Simulation summary

MgZnPb2Bi4 (space group P4/mmm), 2 + 2 superlattice by HSE → calculated VBM–CBM gap 0.00 eV
FeIr₂Co (space group P4/mmm, No. 123) by HISS → calculated VBM–CBM gap 0.00 eV